First-principles data

fluorinated α-Al2O3(0001), with 15.3 F per nm², reaction Al* + TMEDA(g) → Al(TMEDA)* (TMEDA = tetramethylethylenediamine) at a top Al atom (originally bonded to 3 O and 3 F), 1.37 nm² cell | RPBE//r2SCAN+rVV10 (remark: not checked against measurements; a state may be metastable) | ΔE of ligand uptake: 0.73 eV
amorphous GaF3 model, reaction Ga* + F* + Al(CH3)3(g) → Ga(CH3)* + AlF(CH3)2(g) at a top Ga atom (originally bonded to 5 F), 1.39 nm² surface cell | RPBE//r2SCAN+rVV10 (remark: not checked against measurements; one site of one small amorphous model) | ΔE of ligand uptake: -1.75 eV
Y2O3(111) (bixbyite, Ia-3, fluorinated surface, 3.1 F/nm²), reaction Y(acac)2* + F* + Sn(acac)2(g) → Y(acac)3* + SnF(acac)(g) at a top Y atom (originally bonded to 3 O and 3 F), 1.94 nm² surface cell | HSE06-D3(BJ)//r2SCAN+rVV10 (remark: not checked against measurements; a state may be metastable) | ΔE of ligand uptake: 0.28 eV
amorphous AlF3 model, reaction Al(CH3)* + F* + Al(CH3)3(g) → Al(CH3)2* + AlF(CH3)2(g) at a top Al atom (originally bonded to 5 F), 1.39 nm² surface cell | rev-vdW-DF2//r2SCAN+rVV10 (remark: not checked against measurements; a state may be metastable; one site of one small amorphous model) | ΔE of ligand uptake: 0.84 eV
uncovered monoclinic HfO2 (-111), reaction Hf(tfac)3* + Htfac(g) → Hf(tfac)4* + H* (on O) (tfac = trifluoroacetylacetonate) at a top Hf atom (originally bonded to 6 O), 1.31 nm² surface cell | HSE06-D3(BJ)//r2SCAN+rVV10 (remark: not checked against measurements; a state may be metastable; crowded by its periodic images) | ΔE of ligand uptake: -1.72 eV
(10-10) surface of fluorinated wurtzite-type ZnO, 11.9 F atoms/nm², reaction Zn(NMe3)* + NMe3(g) → Zn(NMe3)2* at a top Zn atom (originally bonded to 4 F and 1 O), 1.34 nm² surface cell | rev-vdW-DF2//r2SCAN+rVV10 (remark: not checked against measurements; a state may be metastable; the surface is metastable, as it has a lower form) | ΔE of ligand uptake: -0.98 eV
ZnF2 (110), reaction Zn(acac)* + F* + Sn(acac)2(g) → Zn(acac)2* + SnF(acac)(g) at a top Zn atom (originally bonded to 5 F), 1.65 nm² surface cell | rev-vdW-DF2//r2SCAN+rVV10 (remark: not checked against measurements; a state may be metastable; crowded by its periodic images) | ΔE of ligand uptake: 0.21 eV
GaN(0001), with three F for every four top Ga atoms, reaction Ga* + F* + Hacac(g) → Ga(acac)* + HF(g) at a top Ga atom (originally bonded to 3 N and 3 F), 1.40 nm² surface cell | r2SCAN+rVV10 (remark: not checked against measurements; the polar slab has an unscreened field) | ΔE of ligand uptake: -1.64 eV
SrF2(111), reaction Sr(acac)* + F* + Sn(acac)2(g) → Sr(acac)2* + SnF(acac)(g) at a top Sr atom (originally bonded to 7 F), 1.29 nm² cell | ωB97M-V//r2SCAN+rVV10 (remark: not checked against measurements; crowded by its periodic images) | ΔE of ligand uptake: -0.02 eV
MgF2 (110), reaction Mg* + F* + SiCl4(g) → MgCl* + SiFCl3(g) at a top Mg atom (originally bonded to 5 F), 1.58 nm² surface cell | ωB97M-V//r2SCAN+rVV10 (remark: not checked against measurements; a state may be metastable) | ΔE of ligand uptake: 0.30 eV
CdF2(111), reaction Cd* + F* + HCl(g) → CdCl* + HF(g) at a top Cd atom (originally bonded to 7 F), 1.50 nm² cell | rev-vdW-DF2//r2SCAN+rVV10 (remark: not checked against measurements) | ΔE of ligand uptake: -0.73 eV
amorphous HfOF2 model, reaction HfBr* + F* + HBr(g) → HfBr2* + HF(g) at a top Hf atom (originally bonded to 6 F), 1.39 nm² surface cell | HSE06-D3(BJ)//r2SCAN+rVV10 (remark: not checked against measurements; one site of one small amorphous model) | ΔE of ligand uptake: -0.07 eV